Calculated properties

Formula	Space group	System	Method	Direction-averaged hole mass m_h (harmonic mean) [m_e]
hexagonal GaInBi2O6	P-6m2	at 6 GPa	DFT (PBEsol)	1.287